{"compound": "molybdenum disilicide", "space_group": "I4/mmm", "system": "freestanding 1.19 nm thick membrane with (101) surface orientation, made, 12 atomic layers, Si termination top and bottom, bulk-truncated d12(Si–Mo) = 0.99 Å, ordered Cl adatoms (7.4 nm⁻²) on the top face only, 300 K, I ∥ [1-1-1]", "method": "r2SCAN", "remark": "not checked against measurements; the adsorbed atoms are so close that they probably repel and overlap", "ballistic-limit G/W (chemical potential shift Δμ = -0.2 eV) [G₀/nm]": 3.45, "ballistic-limit G/W (chemical potential shift Δμ = -0.1 eV) [G₀/nm]": 3.43, "ballistic-limit G/W (chemical potential shift Δμ = +0.1 eV) [G₀/nm]": 3.10, "ballistic-limit G/W (chemical potential shift Δμ = +0.2 eV) [G₀/nm]": 2.73}